Simulation summary

- H transfer from adsorbed N$_{2}$H$_{4}$ to adsorbed acac, giving Hacac* + NH$_{2}$NH*, on Mo(110), Hacac: acetylacetone (enol), acac: acetylacetonate: optB88-vdW//rev-vdW-DF2 (remark: not checked against measurements) surface reaction energy ΔE, each adsorbate in its own cell 0.11 eV
- elementary step CH$_{3}$N* → CH$_{3}$* + N* over the nitrogen-terminated (10-11) facet of ε-phase TaN: r2SCAN+rVV10//rev-vdW-DF2 (remark: not checked against measurements) surface reaction energy ΔE, each adsorbate in its own cell -0.34 eV
- reaction Ru(cymene)(chd)* → Ru(cyclo[CH2CHCHCHCHCH])(cymene)* + H* on Ru(10-15), chd: 1,3-cyclohexadiene, cymene: p-cymene: rev-vdW-DF2 (remark: this method puts whole depositions too far uphill) surface reaction energy ΔE, each adsorbate in its own cell -0.57 eV
- surface reaction NH$_{3}$_ads + Cl_ads → NH$_{2}$_ads + HCl_ads on Al-terminated θ-CuAl$_{2}$(001): optB88-vdW//rev-vdW-DF2 (remark: not checked against measurements) surface reaction energy ΔE, each adsorbate in its own cell 1.09 eV
- otherwise H-covered Si(001)-2×1, reaction SnH2* → Sn* + H2(g) (elimination from an adsorbed fragment; the group's H leaves with one of its own H atoms) bridging neighbouring atoms of two dimers in one row (Si and Si), 2.36 nm² cell: r2SCAN+rVV10 (remark: not checked against measurements) energy of the separated products relative to the initial state 0.22 eV, reaction energy (to the adsorbed products, before desorption) 0.55 eV
- SiBr$_{2}$Cl* → SiBrCl* + Br* on the Si-terminated tetragonal WSi$_{2}$(112) surface: r2SCAN+rVV10//rev-vdW-DF2 (remark: not checked against measurements) surface reaction energy ΔE, each adsorbate in its own cell -0.54 eV
- reaction Ni(tmeda)Cl2* + H* → Ni(tmeda)Cl* + HCl* on Si-terminated NiSi2(111), tmeda: tetramethylethylenediamine: RPBE//rev-vdW-DF2 (remark: this method puts whole depositions too far uphill) surface reaction energy ΔE, each adsorbate in its own cell -0.17 eV
- β-Si3N4(0001) with 6.0 NH2 and 6.0 NH per nm², etch step (*N)HfF3 + HF(g) → *NH + HfF4(g) (HF breaking the last Hf-N back bond; once the site has reacted with 2 HF; Hf in place of the reacting Si atom; the site also has a dative bond to *NH2), 1.50 nm² cell: rev-vdW-DF2//r2SCAN+rVV10 (remark: not checked against measurements) ΔE (separated reactants → separated products) 0.33 eV
- NH$_{3}$* dissociation to NH$_{2}$* and H* on Ir(111) with 1.9 preadsorbed methylcyclopentadienyl groups per nm², A = 1.61 nm²: rev-vdW-DF2 (remark: not checked against measurements) surface reaction energy ΔE, each adsorbate in its own cell 0.18 eV
- the reaction Ru(acac)3* → Ru(acac)2* + acac* on Al-terminated RuAl(100), acac: acetylacetonate: optB88-vdW//rev-vdW-DF2 (remark: this method puts whole depositions too far uphill) surface reaction energy ΔE, each adsorbate in its own cell -4.34 eV
- the reaction RhCl2* → RhCl* + Cl* on Rh(111): r2SCAN+rVV10//rev-vdW-DF2 (remark: this method puts whole depositions too far uphill; the slab's lower magnetic state isn't used) surface reaction energy ΔE, each adsorbate in its own cell 0.16 eV
- surface reaction CH$_{3}$_ads → CH$_{2}$_ads + H_ads on HfN(100), Hf/N termination: rev-vdW-DF2 (remark: not checked against measurements; the program warned about an electronic state) surface reaction energy ΔE, each adsorbate in its own cell 0.74 eV
- α-cristobalite SiO$_{2}$(101) (Si-H coverage 4.9 nm⁻²), reaction Si-H* + MoOCl4 → Si-Cl* + MoHOCl3, supercell area of 1.63 nm²: HSE06-D3(BJ)//r2SCAN+rVV10 (remark: not checked against measurements) energy of the adsorbed products relative to the separated reactants -0.96 eV, ΔE$_{rxn}$ (separated reactants → separated products) -0.51 eV, byproduct desorption energy, E$_{des}$ 0.46 eV
- amorphous Al2O3 with 7.2 OH per nm², reaction O-[C6H15Si]* + MoCl5 → O-MoCl4* + [C6H15Si]Cl at a full inhibitor layer of butyl(dimethylamino)dimethylsilane (bound by SiMe2(nBu)(NMe2) + H* → SiC6H15* + C2H7N; 2.7 per nm²), 1.11 nm² cell: r2SCAN+rVV10 (remark: not checked against measurements; one patch of a glass that a learned potential made; the separated products may be too high; the slab has a lower form) ΔE$_{rxn}$ (separated reactants → separated products) -0.38 eV
- otherwise H-covered Ge (001)-2×1 surface with −1.5% in-plane lattice strain, reaction Cl* + H* → HCl(g) (recombinative desorption) at the two atoms of one dimer (Ge-Cl and Ge-H), surface supercell of 2.48 nm²: HSE06-D3(BJ)//r2SCAN+rVV10 with a ωB97M-V cluster correction (remark: not checked against measurements) reaction energy including product desorption 2.15 eV, ΔE$_{r}$ to the adsorbed product state, prior to desorption 1.85 eV, E$_{des}$ (product) 0.30 eV
- amorphous HfO$_{2}$ surface with an OH density of 6.7 nm⁻², reaction Hf(NMe2)4 → HfC8H24N4(H)* (in which the surface's O-H bond parts, with what it took from the surface in brackets; Hf(NMe2)4 = tetrakis(dimethylamido)hafnium) at a full inhibitor layer of benzenethiol (bound by PhSH + OH* → C6H5S* + H2O; 4.2 per nm²), supercell area of 1.19 nm²: rev-vdW-DF2//r2SCAN+rVV10 (remark: not checked against measurements; a product has no bond to the surface, and might desorb; one patch of a glass that a learned potential made; other bonds change too) energy of the adsorbed products relative to the separated reactants -0.05 eV
- borophosphosilicate glass with a 3:2:14 molar ratio of boron to phosphorus to silicon (model composition Si$_{28}$B$_{6}$P$_{4}$O$_{75}$), reaction P-O + H2O → P-OH + H-O of one molecule with one P-O bond, for cleavage of an individual 1.57 Å P–O bond chosen for a low-lying transition state, target P bearing 4 O, departing O shared by 1 P and 1 Si, bridging angle 128°: r2SCAN+rVV10 (remark: this method missed its lab check on reaction energies; the glass is a bond-switching model) ΔE$_{rxn}$ (vs. free molecule + empty glass, negative = favourable) -0.31 eV
- otherwise H-covered Si(001)-2×1, reaction Si2H6(g) → SiH3* + SiH3* (dissociative adsorption; SiH3 goes to the Sb atom and SiH3 to the Si atom) at the two atoms of one dimer (bare Si and bare Sb), 2.36 nm² cell: rev-vdW-DF2//r2SCAN+rVV10 (remark: not checked against measurements; other bonds change too; the surface rearranged as it relaxed) reaction energy relative to the separated reactants -0.39 eV
- the reaction CH2NH2* → CH2* + NH2* on Cu(111): RPBE//rev-vdW-DF2 (remark: not checked against measurements) surface reaction energy ΔE, each adsorbate in its own cell 0.67 eV
- reaction MoH2(Cp)* → MoH(Cp)* + H* on Si-terminated hexagonal MoSi2(10-11): r2SCAN+rVV10//rev-vdW-DF2 (remark: this method puts whole depositions too far uphill) surface reaction energy ΔE, each adsorbate in its own cell -0.27 eV
- amorphous-phase Ta$_{2}$O$_{5}$, reaction Ta-O + NH3 → Ta-NH2 + H-O of one molecule with one Ta-O bond, one bond selected for low E$_{TS}$, r = 2.04 Å, CN(attacked Ta) = 6 O, CN(leaving O) = 2 Ta, θ(Ta–O–Ta) = 110°: r2SCAN on r2SCAN+rVV10 geometries (remark: the same calculation in r2SCAN+rVV10 missed its lab check on reaction energies; a learned potential made the glass; other bonds change too; the search is unsure in glasses with a metal; the attacked bond doesn't fully break) ΔE$_{rxn}$ (vs. free molecule + empty glass, negative = favourable) 0.27 eV
- reaction Ti(CH3NCH2)(N(CH3)2)* → Ti(N(CH3)2)* + CH3NCH2* on N/Ti-terminated TiN(100): RPBE//rev-vdW-DF2 (remark: this method puts whole depositions too far uphill) surface reaction energy ΔE, each adsorbate in its own cell 2.02 eV
- amorphous TiSi2O6, reaction Ti-O + H2O → Ti-OH + H-O of one molecule with one Ti-O bond, mean over 3 typical bonds: rev-vdW-DF2 on r2SCAN+rVV10 geometries (remark: the same calculation in r2SCAN+rVV10 missed its lab check on reaction energies; a learned potential made the glass; the search is unsure in glasses with a metal; at some sites the attacked bond doesn't fully break) ΔE$_{rxn}$ (vs. free molecule + empty glass, negative = favourable) 0.11 eV
- the reaction SiH2N(C(CH3)(NCH3))(CH3)* → SiHN(C(CH3)(NCH3))(CH3)* + H* on Si-terminated MnP-type RhSi(011) (axes b < a < c): optB88-vdW//rev-vdW-DF2 (remark: not checked against measurements) surface reaction energy ΔE, each adsorbate in its own cell -0.26 eV